Computed values

1. Ta2Se3 (P21/m): r2SCAN+rVV10 magnetization M 0.00 Bohr magnetons per atom